Computed values

Formula  Space group  Functional  ΔEf [eV/atom]
Al4As2NP  R3m  MACE-MPA-0 (machine-learned potential)  -0.50
Cu4ScGa3O8  P-3m1  LDA  -1.79